DFT results

Formula	Functional	Remark	Result
fcc Pd(111) deposited on antifluorite K2Te(111)	r2SCAN+rVV10	this method failed a lab check: work of separation	separation work 1.06 J/m²
Fm-3m CdF2(110) on F-43m GaN(110)	r2SCAN+rVV10	-	separation work 1.74 J/m²; d_min (film–substrate) 1.90 Å; interfacial dipole shift -1.00 eV
olivine-type Ca2GeO4(100) deposited on orthorhombic InGaN2(110) [wurtzite (10-10)]	r2SCAN+rVV10	-	separation work 1.85 J/m²; d_min (film–substrate) 2.04 Å; interfacial dipole shift -2.24 eV
orthorhombic Ag3Sn(100) deposited on 2H-AgAlO2(11-20)	r2SCAN+rVV10	this method failed a lab check: work of separation	separation work 0.979 J/m²
Fm-3m Ag(111) on I41md NbP(101)	r2SCAN+rVV10	-	separation work 2.08 J/m²; d_min (film–substrate) 2.39 Å; work function difference (Ag minus NbP) -0.0156 eV
ferroelectric orthorhombic ZrO2(100) deposited on tetragonal ZnP2(001)	r2SCAN+rVV10	-	separation work 0.886 J/m²; d_min (film–substrate) 2.03 Å; interfacial dipole shift 0.0557 eV
P63/mmc Zn(0001) on F-43m ZnSe(110)	r2SCAN+rVV10	this method failed a lab check: work of separation	separation work 0.318 J/m²
delafossite PtCoO2(0001) deposited on orthorhombic AlGaN2(100) [wurtzite (11-20)]	r2SCAN+rVV10	this method failed a lab check: work of separation	separation work 4.27 J/m²
rutile RuO2(110) deposited on orthorhombic TiSi(001)	r2SCAN+rVV10	-	separation work 3.35 J/m²; d_min (film–substrate) 1.68 Å; work function difference (RuO2 minus TiSi) 1.60 eV
cubic ZnSe(100) deposited on tetragonal BaWO4(001)	r2SCAN+rVV10	-	separation work 0.750 J/m²; d_min (film–substrate) 2.18 Å; interfacial dipole shift 1.28 eV
antifluorite Na2O(111) deposited on orthorhombic SrGd2O4(001)	r2SCAN+rVV10	-	separation work 0.572 J/m²; d_min (film–substrate) 2.31 Å; interfacial dipole shift -1.65 eV
cubic FeCo(110) deposited on c-BN(110)	r2SCAN+rVV10	this method failed a lab check: work of separation	separation work 2.25 J/m²
TiAl(101) coating on MgAl2O4(001) (spinel type)	r2SCAN+rVV10	this method failed a lab check: a work of adhesion's change between two substrates	ideal work of separation (W_sep) 0.790 J/m²; metal–substrate work of adhesion W_a (not exceeding 2σ_metal) 0.786 J/m²; contact angle 128 degrees
cubic SrSe(100) deposited on cubic ScPdSb(110), fit 2	r2SCAN+rVV10	-	separation work 0.762 J/m²; d_min (film–substrate) 2.81 Å; interfacial dipole shift -1.18 eV
P-3m1 Sc2C(0001) on Pnma TiSi(110)	r2SCAN+rVV10	-	separation work 2.66 J/m²; d_min (film–substrate) 2.62 Å; work function difference (Sc2C minus TiSi) -0.0436 eV
I222 Ag2BaSnS4(001) on P42/mnm MnF2(110)	r2SCAN+rVV10	-	separation work 0.679 J/m²; d_min (film–substrate) 2.53 Å; interfacial dipole shift -0.388 eV
two-layer Au2S	r2SCAN+rVV10	this method failed a lab check: work of separation	interfacial work of separation 0.360 J/m²
cubic NaF(100) deposited on orthorhombic YF3(010)	r2SCAN+rVV10	-	separation work 0.453 J/m²; d_min (film–substrate) 2.18 Å; interfacial dipole shift -1.63 eV
orthorhombic Al2TiO5(010) deposited on tetragonal BaTiO3(110)	r2SCAN+rVV10	-	separation work 1.40 J/m²; d_min (film–substrate) 1.84 Å
cubic Rb2TeCl6(110) deposited on cubic Lu2Ti2O7(110)	r2SCAN+rVV10	-	separation work 0.577 J/m²; d_min (film–substrate) 2.71 Å; interfacial dipole shift 0.364 eV
Cr(110) coating on HfO2(110) (polar orthorhombic hafnia structure)	r2SCAN+rVV10	this method failed a lab check: a work of adhesion's change between two substrates	ideal work of separation (W_sep) 2.26 J/m²; metal–substrate work of adhesion W_a (not exceeding 2σ_metal) 2.26 J/m²; contact angle 106 degrees
cubic Li3Sb(110) deposited on cubic antiperovskite Ca3PN(110)	r2SCAN+rVV10	-	separation work 0.960 J/m²; d_min (film–substrate) 2.01 Å; interfacial dipole shift 2.19 eV
trigonal Si3N4(10-10) deposited on rhombohedral SbI3(01-12)	r2SCAN+rVV10	-	separation work 1.32 J/m²; d_min (film–substrate) 2.05 Å; interfacial dipole shift -0.625 eV
cubic ScF3(110) deposited on tetragonal CuGaS2(101)	r2SCAN+rVV10	-	separation work 0.703 J/m²; d_min (film–substrate) 1.89 Å; interfacial dipole shift 1.44 eV
δ-NbN(100) deposited on cubic TaC(100)	r2SCAN+rVV10	-	separation work 3.56 J/m²; d_min (film–substrate) 2.20 Å; work function difference (NbN minus TaC) -0.361 eV
R-3m NaInSe2(10-11) on R-3m TlErS2(0001)	r2SCAN+rVV10	-	separation work 0.538 J/m²; d_min (film–substrate) 2.68 Å; interfacial dipole shift 0.299 eV
tetragonal TiAlN2(110) [rock salt (100)] deposited on rhombohedral Ni3S2(10-11), fit 2	r2SCAN+rVV10	-	separation work 1.62 J/m²; d_min (film–substrate) 2.07 Å; work function difference (TiAlN2 minus Ni3S2) -2.38 eV
CsCl-type NdCd(110) deposited on cubic ZnS(110)	r2SCAN+rVV10	this method failed a lab check: work of separation	separation work 1.75 J/m²
F-43m InSb(110) on R-3m RbLaO2(0001), fit 2	r2SCAN+rVV10	-	separation work 0.288 J/m²; d_min (film–substrate) 3.60 Å; interfacial dipole shift 2.25 eV
cubic ScSe(100) deposited on rock-salt KF(100), fit 2	r2SCAN+rVV10	this method failed a lab check: work of separation	separation work 0.218 J/m²
cubic ZnAl2O4(110) deposited on cubic MgAl2O4(110)	r2SCAN+rVV10	-	separation work 4.82 J/m²; d_min (film–substrate) 1.91 Å; interfacial dipole shift 1.07 eV
cubic TiN(100) deposited on cubic RbCaF3(100)	r2SCAN+rVV10	this method failed a lab check: work of separation	separation work 1.35 J/m²